Computed values

We ran r2SCAN meta-GGA on the (110) surface of Na (space group Im-3m) (ending in Na over Na) and found that its shift of the outer Na atoms toward the vacuum, relative to the slab midplane is -0.03 Å.

We ran r2SCAN meta-GGA on a self-trapped electron in AgTaO3 (space group R-3c) (remark: no self-trapped carrier was found) and found that its self-trapping energy is 0.00 eV.

We ran r²SCAN with HSE06 band edges on germanium on the zinc site in Zn2GeSiN4 (space group P2_1) (on the 2a site, fractional coordinates 0.41, 0.5, 0.88) and found that its number of unpaired electrons per defect of charge +2 is 0.00, its number of unpaired electrons per defect of charge +1 is 1 and its number of unpaired electrons per defect of charge 0 is 0.00.

We ran r2SCAN meta-GGA on a (001) slab of BeZnSe2 (space group P-4m2) (top layer a half-occupied layer of Be, then Se) and found that its γ_surf is 0.7 J/m2.

When a strontium dopant on a silver site in GaMgAgSe3 (space group Cm) is calculated with HSE06 hybrid DFT, the donor level (+/0) above E_v is 1.27 eV and the donor level (+/0) below E_c is 0.03 eV.

We ran r²SCAN with HSE06 band edges on the oxygen vacancy in Sc3YO6 (space group Ia-3) (remark: further charges may be stable) and found that its number of unpaired electrons per defect of charge +2 is 0.00, its number of unpaired electrons per defect of charge +1 is 1 and its number of unpaired electrons per defect of charge 0 is 0.00.

We ran HSE06 hybrid DFT on a disordered solid solution of Ba0.743Pb0.257Te (space group Fm-3m) and found that its computed SOC-corrected band gap is 2.30 eV and its computed band gap bowing parameter is 2.61 eV.

We ran r²SCAN with HSE06 band edges on F on S's site in La3CuGeS7 (space group P63) (site 6c at 0.11 0.59 0.73) and found that its transition level (+/-) above E_v is 1.57 eV and its transition level (+/-) below E_c is 1.13 eV.

We ran r²SCAN+rVV10 with HSE06 band edges on hydrogen in an interstitial position in Cd2MgTe3 (space group Cc) (at the allowed chemical potentials that minimize its formation energy) and found that its defect formation enthalpy with the Fermi energy at midgap is 2.10 eV.

When Ni on Bi's site in Ba2Bi2O5 (space group P21/c) is calculated with r²SCAN with HSE06 band edges, the zero-phonon energy for electron capture at a centre of charge 0 is 1.59 eV, the Franck–Condon shift for electron capture at charge 0 is 1.04 eV, the average phonon energy for electron capture in charge state 0 is 48 meV, the lower limit of the Huang-Rhys parameter for electron capture at q = 0 is 21.7 and the classical electron capture barrier ΔE_b (initial charge 0) is 0.07 eV.

When a magnesium dopant on a sodium site in Hf2Na5F13 (space group C2/m) (most favourable growth environment for this defect, position 4i, (x, y, z) = (0.16, 0, 0.43)) is calculated with r²SCAN with HSE06 band edges (remark: further charges may be stable), the formation energy (charge +1, Fermi level at VBM) is -6.03 eV, the formation energy (charge 0, Fermi level at VBM) is 0.89 eV, the formation energy (charge -1, Fermi level at VBM) is 10.13 eV and the formation energy (charge -2, Fermi level at VBM) is 19.20 eV.

We ran r²SCAN with HSE06 band edges on copper on the scandium site in ScCuSrS3 (space group Cmcm) (at the allowed chemical potentials that minimize its formation energy) (remark: further charges may be stable) and found that its defect formation enthalpy with the Fermi energy at midgap is 0.83 eV.

When NiPt4 (space group I4/m) is calculated with r2SCAN meta-GGA, the total DOS at the Fermi energy calculated with SOC is 1.38 per eV per atom and the cohesive energy including spin-orbit coupling is 5.07 eV atom⁻¹.

When Zn migration by the interstitial mechanism in Ba2ZnUO6 (space group Fm-3m) (charge: 2, path: the easiest) is calculated with r²SCAN on a learned potential's paths, the barrier height for migration is 0.42 eV.

When a (012) slab of yttrium fluoroselenide (space group P2_1/m) (top layer F, then Se) is calculated with r2SCAN meta-GGA, the γ_surf is 0.6 J/m2.

When the (10-10) surface of La3FeAl3Ge2 (space group P-62m) (ending in La over Ge) is calculated with r2SCAN meta-GGA, the mean in-plane tensile surface stress is 0.5 N/m.

We ran r2SCAN meta-GGA on a (100) slab of Hf2Y2N3 (space group C2/m) (top layer a half-occupied layer of N, then Y) and found that its mean in-plane tensile surface stress is -0.9 N/m.

We ran r²SCAN+rVV10 with HSE06 band edges on a samarium dopant on a palladium site in PdGeO4 (space group C2/m) (remark: further charges may be stable) and found that its non-4f unpaired-electron count for net charge +1 is 2, its non-4f unpaired-electron count for net charge 0 is 1 and its non-4f unpaired-electron count for net charge -1 is 0.00.

We ran r²SCAN with HSE06 band edges on an arsenic dopant on a sulfur site in ullmannite-type IrBiS and found that its number of unpaired electrons per defect of charge 0 is 1 and its number of unpaired electrons per defect of charge -1 is 0.00.

When the calcium vacancy in Sn2Al2Ca2O9 (space group Pbcn) is calculated with r²SCAN with HSE06 band edges, the zero-phonon energy for electron capture at a centre of charge -1 is 2.76 eV, the Franck–Condon shift for electron capture at charge -1 is 1.22 eV, the average phonon energy for electron capture in charge state -1 is 63 meV, the lower limit of the Huang-Rhys parameter for electron capture at q = -1 is 19.2, the classical electron capture barrier ΔE_b (initial charge -1) is 0.48 eV and the emission maximum assuming radiative electron capture by a center of charge -1 is 1.54 eV.

When the (11-20) surface of Tb(HCO2)3 (space group R3m) (ending in O over H, C and O, from the bulk band edges) is calculated with HSE06 hybrid DFT (remark: 4f levels left out), the ionisation energy is 7.5 eV.

We ran r²SCAN+rVV10 with HSE06 band edges on an antimony dopant on a selenium site in GeAsSe (space group C2/m) and found that its number of unpaired electrons per defect of charge +1 is 0.00 and its number of unpaired electrons per defect of charge 0 is 1.

We ran r2SCAN meta-GGA on diffusion of cobalt-site rhenium via cobalt vacancies in fluorite-type cobalt disilicide and found that its 3D migration barrier is 2.49 eV and its max. E_TS over solute jumps is 1.87 eV.

We ran r²SCAN+rVV10 with HSE06 band edges on Cd on In's site in CdInPSe (space group R3m) (in the growth that favours it most) and found that its defect formation enthalpy with the Fermi energy at midgap is 0.59 eV.